Task: estimate the LDA (VWN) result for ScCu<sub>2</sub>Au<sub>2</sub>Sn [Imm2] (remark: doubtful: it includes the strain energy of another functional's geometry).
Answer: formation energy referenced to the F-43m phases of ScCu<sub>4</sub>Sn and ScAu<sub>4</sub>Sn -46.12 meV atom⁻¹